First-principles data

compound	system	theory	remark	result
C-type Sc2O3	defect pair of an aluminum substitutional on scandium and a fluorine substitutional on oxygen, charge +1, on the Sc site with 6 O at 2.12 Å, atom: Sc with 5 O at 2.03 to 2.16 Å and 1 F at 2.27 Å, 2.3 Å from the defect	HSE06 ΔSCF on r2SCAN geometries	such values missed their lab check, which had only other elements	Sc 2p XPS chemical shift vs. the equivalent site in the defect-free crystal 0.50 eV; Sc 2p core-level binding energy shift relative to the average over Sc sites in the perfect crystal 0.47 eV
antiferrodistortive SrTiO3	defect pair of a scandium substitutional on titanium and a scandium substitutional on titanium, charge 0, atom: Sc with 6 O at 1.98 to 2.55 Å, part of the defect	HSE06 ΔSCF on r2SCAN geometries	such values missed their lab check, which had only other elements	Sc 2p core-level shift with respect to Sc_Ti in the -1 charge state 0.07 eV